Calculated properties

P_O (6-fold site) in CsNaO3Ti [Cmcm] (1 in 18) was studied in MACE-MPA-0 (machine-learned potential), where its substitution energy equals 5.73 eV.
Within optB88-vdW, Sn substituting for Sb in Sr2PtNSb [P4/mmm] (1 in 6) (remark: doubtful: it includes the strain energy of another functional's geometry) is found to have a substitution energy of 0.96 eV.
Within MS-PBEl, Rh_Al (6-fold site) in δ-Al3Pd2 (1 in 27) (remark: doubtful: it includes the strain energy of another functional's geometry) is found to have a substitution energy of 2.38 eV.
Sb substituting for Te (4-fold site) in Sc2Te3 [P-1] (1 in 18) was studied in DFT (PBEsol), where its substitution energy equals 1.52 eV.